{"compound": "ZrHf₅Sc₂N₂", "space_group": "Amm2", "method": "PBEsol", "enthalpy of mixing ΔH_mix from the Cmcm end members ScZr₃N and ScHf₃N [meV atom⁻¹]": -7.568}